Simulation summary

| Crystal | Symmetry | System | Functional | Transverse wave speed cT in a polycrystalline solid [km s⁻¹] | Elastic-constant Debye temperature TD [K] | expt. |
|---|---|---|---|---|---|---|
| BeZnSeTe | R3m | under biaxial strain of -2% in the (0001) plane | GGA-PBEsol | 2.551 | 304.6 | - |
| titanium vanadium boride TiV2B6 | R-3m | - | PET-OMAD-S (machine-learned potential) | 6.787 | 1115 | - |
| In2AsN | P-4m2 | - | GGA-PBEsol | 2.045 | 247.8 | - |
| yttrium bismuth arsenide Y4BiAs3 | Pm-3m | - | PET-OMAD-S (machine-learned potential) | 2.584 | 290.4 | - |
| CsRbH2 | P4/mmm | - | PET-OMAD-S (machine-learned potential) | 1.582 | 171.0 | - |
| B2AsSb | P-4m2 | under biaxial strain of +2.4% in the (001) plane | GGA-PBEsol | 4.165 | 538.1 | - |
| aluminum indium phosphide AlInP2 | P-4m2 | - | GGA-PBEsol | 3.199 | 375.1 | - |
| cubic ZnSe | - | uniaxially strained by -1% along [111] | GGA-PBEsol | 2.306 | 273.3 | unstrained ZnSe (F-43m): transverse speed of sound 2.46 km/s, Debye temperature 270 K (calorimetric, T to 0 limit, from fit to heat capacity data) |